At the PBE0 level, the La_Hf-Sr_Hf associate in monoclinic HfO2 [No. 14] (remark: the host may rearrange around La_Hf–Sr_Hf(0); the host may rearrange around Sr_Hf(0)) shows a pairing energy (isolated defects minus complex) for La_Hf^0 + Sr_Hf^0 → (La_Hf–Sr_Hf)^0 of 0.72 eV.